Y2Hf2O5Se2 (space group I4/mmm) by DD-RSH-CAM → computed electronic band gap from the dielectric-dependent range-separated hybrid DD-RSH-CAM 3.56 eV
NZP-type KHf2(PO4)3, against: SiC by DD-RSH-CAM → computed electronic band gap from the dielectric-dependent range-separated hybrid DD-RSH-CAM 9.81 eV